Q: What does r2SCAN give for Pd$_5$SnAs (P4/mmm)?
A: The mean atomic volume is 16.2 Å³ per atom.

Task: estimate the r2SCAN result for K$_5$NaF$_6$ (C2/m).
Answer: ΔH$_f$ -2.91 eV atom⁻¹